Computed values

Task: estimate the HSEsol result for ScInN₂(110) (P4/mmm) (9.1 Å thick layer).
Answer: ionization energy 4.36 eV

Q: What does PBE0@PBE give for In₂GaP₃(112̄0) (P3m1) (4.1 Å thick layer)?
A: The ionization energy is 6.22 eV.

Q: What does DFT (PBE) give for an atomically thin sheet of Cu₂Bi₂Al₂S₃Cl₈ (P6₃/m) (2 layers thick)?
A: The ionization energy is 6.21 eV.

Q: What does optB88-vdW give for an atomically thin sheet of Al₂InGaTeSe₃ (Cm) (4 layers thick) (remark: doubtful)?
A: The ionization energy is 5.89 eV.